Computed values

The ligand transfer F* + Hhfac → hfac* + HF, which hands hfac to the added Al atom (originally bonded to 5 F) on α-AlF3(01-12) with one added AlF3 unit (1.92 nm² cell) was studied in r2SCAN+rVV10 (remark: the product has a lower form), where its new oxygen–aluminum bond length in the product equals 1.73 angstrom.